Calculations on orthorhombic AuNb (space group Cmme) with SG4 yield an atomic volume of 17.1 Å3/atom.
Calculations on orthorhombic Cu3PdLa2 (space group Pmm2) with r2SCAN meta-GGA yield a ΔH_f of -0.39 eV atom⁻¹.
Calculations on Fe2CoGe (space group P4/mmm) (+0.5% biaxial strain in the (100) plane) with PET-OMat-S (machine-learned potential) yield an atomic volume of 11.9 Å3/atom.
With DFT (PBEsol), we obtain for trigonal Zn3SeTe2 (space group P3m1) a bulk modulus of 54 GPa.
With GW (G₀W₀@r²SCAN), we obtain for monoclinic AlGa2SbAs2 (space group Cm) a calculated energy band gap of 1.63 eV.
Calculations on Cs2NaAlBr3F3 (space group Fmm2) with DFT (PBEsol) yield an electron band mass of 0.42 m_0.
Calculations on orthorhombic CdB2O4 (cadmium metaborate) (space group Cccm) with DFT (PBEsol) yield a shear modulus (VRH average) of 56.46 GPa, a VRH Young's modulus of 147.9 GPa, a ν_VRH of 0.310, a polycrystalline longitudinal sound velocity of 6.388 km s⁻¹ and a polycrystalline transverse sound velocity of 3.353 km s⁻¹.
Calculations on AcBr2I (space group Cmcm) with DFT (PBEsol) yield a bulk modulus of 33 GPa.
With r2SCAN meta-GGA, we obtain for monoclinic Ga3In3Sb5P (space group Cm) a mean nearest-neighbour (NN) distance of phosphorus for a coordination number of 4 of 2.525 Å and a mean nearest-neighbour (NN) distance of antimony for a coordination number of 4 of 2.741 Å.
With HSE06 hybrid DFT, we obtain for rhombohedral ZnLaPO (space group R-3m) a calculated direct gap E_g,dir of 1.971 eV. As measured, ZnLaPO (P4/nmm) has a band gap of 1.5 eV (approximate).
Calculations on orthorhombic Y4Se3S3 (space group Pmc21) with HSE06 hybrid DFT yield an atomic volume of 23.1 Å3/atom.
Calculations on tetragonal AuSr2 (space group I4/mcm) with DFT (PBEsol) yield a DOS within ~0.2 eV of E_F of 0.838 states/eV per atom, a shear modulus (VRH average) of 12.78 GPa, a VRH Young's modulus of 33.40 GPa, an elastic stiffness c11 of 53.48 GPa, an elastic stiffness c12 of 18.45 GPa and an elastic stiffness c13 of 18.13 GPa.